Computed values

| formula | system | functional | remark | average ΔE of reaction over the coverage range from zero to the present coverage [eV] |
|---|---|---|---|---|
| Ge(111):H, one H on each top Ge atom, after substituting I for 2.4 H per nm² | reaction H(surface) + 1/2 I2(g) → I(surface) + 1/2 H2(g), lateral cell area of 1.25 nm² | rev-vdW-DF2//r2SCAN+rVV10 | r2SCAN+rVV10 missed its lab check on metals | -1.09 |
| anatase TiO2(101), initially without adsorbates, modified by swapping 0.9 O per square nanometre for 2 Cl apiece | reaction O(surface) + Cl2(g) → 2 Cl(surface) + 1/2 O2(g), lateral cell area of 1.16 nm² | RPBE//r2SCAN+rVV10 | not checked against measurements | 0.17 |